CrRuP (Pnma, orthorhombic), 7.5 GPa by LMBJ → maximum spin magnetic moment on a single atom 2.572 μB
H4Pb2CuO4I2 (P4mm) by LC-ωPBE → maximum spin magnetic moment on a single atom 0.728 μB, median of the energy distribution of optical transitions 13.40 eV
K2RuF6 (P-3m1) by HSE06 → maximum spin magnetic moment on a single atom 1.657 μB
MgFeSn (P4/nmm), spins up-up-down-down by WC → maximum spin magnetic moment on a single atom 2.145 μB
NiCr2SnO6 (R3, rhombohedral) by r2SCAN → maximum spin magnetic moment on a single atom 2.905 μB
Cr4AgHgSe8 (F-43m), spins up-up-down-down by TM → maximum spin magnetic moment on a single atom 2.841 μB, energy relative to the ferromagnetically initialized state 64.82 meV per Cr atom
H2V2O5 (C2/m, monoclinic), +2.4% (001) biaxial strain by r2SCAN → maximum spin magnetic moment on a single atom 1.061 μB, strain-induced change in total energy 4.990 meV/atom, ⟨σ∥⟩ (tension positive) 4.147 GPa
FeV2TeO5 (Cm, monoclinic) by HISS → maximum spin magnetic moment on a single atom 2.942 μB
Ca2Ti2As2OCl2 (I4/mmm), -0.75% biaxial strain in the (001) plane by HSE06 → maximum spin magnetic moment on a single atom 0.768 μB
CsKMoOF5 (Imm2, orthorhombic), +1% (010) biaxial strain by HSE06 → maximum spin magnetic moment on a single atom 0.909 μB, strain-induced change in total energy -0.157 meV/atom, ⟨σ∥⟩ (tension positive) 0.138 GPa
Cs3RbRhO4 (Cm, monoclinic), shear strain of +1.8% between the [010] and [100] directions by M08-HX → maximum spin magnetic moment on a single atom 1.929 μB
V3PO7 (R3m, rhombohedral), two-up, one-down spin sequence by r2SCAN → maximum spin magnetic moment on a single atom 1.463 μB, energy with respect to the calculation started from parallel spins 62.27 meV per V atom
CuCoRhF6 (P312, trigonal), parallel (FM) spin order by LDA+U → maximum spin magnetic moment on a single atom 2.600 μB
BaDyO6I (P312) by PBEsol → maximum spin magnetic moment on a single atom 4.849 μB
CoVO3F (Cmc21, orthorhombic) by PBE+U → maximum spin magnetic moment on a single atom 3.020 μB
ZrVO4 (P2/c, monoclinic), opposite spins on successive (001) layers by r2SCAN → maximum spin magnetic moment on a single atom 0.959 μB, ΔE with respect to the FM-initialized state 0.51 meV per V atom